Calculated properties

crystal; symmetry; functional; result
K2TlCeSe4; No. 10; r2SCAN+rVV10; "mean Bader charge (K) 0.80 e; mean Bader charge (Tl) 0.79 e; mean Bader charge (Ce) 1.86 e; mean Bader charge (Se) -1.06 e"
CsKMgCl4; No. 11; r2SCAN+rVV10 shifted to the HSE06 gap; "onset of direct absorption at 1 per μm 6.72 eV; theoretical onset above band gap 0.33 eV; onset of direct absorption at 10 per μm 7.51 eV; direct absorption at 589 nm 0.00 per μm; efficiency of an ideal solar cell 0.5 μm thick by direct absorption 0.0 %"
Ag4ZnAl3; No. 139; r2SCAN; states at the Fermi level 0.29 per eV per atom
Rb3CeSm3S8; No. 166; r2SCAN+rVV10; "nearest neighbours (Ce–S) 2.74 Å; nearest neighbours (Sm–S) 2.81 Å; nearest neighbours (Rb–S) 3.33 Å"
ScPdAg; Cmcm; r2SCAN; "colour CIELAB (L*) 74; colour CIELAB (a*) -2; colour CIELAB (b*) 1; colour CIELAB (C*) 2"
Ba2IrGa2; R-3m; r2SCAN+rVV10; states at the Fermi level 0.71 per eV per atom
Ti5Sn3O; No. 193; r2SCAN; states at the Fermi level 0.61 per eV per atom
SnGe2Se3; No. 156; r2SCAN+rVV10; "shear modulus 24.0 GPa; Young's modulus 59.5 GPa; Poisson ratio 0.24; density 5.71 g/cm³; hydrostatic bulk modulus 33.3 GPa; universal anisotropy index 4.1"